Computed values

When trigonal Co3LiO4 (P-3m1) is calculated with r²SCAN+U, the E_f is -1.39 eV atom⁻¹.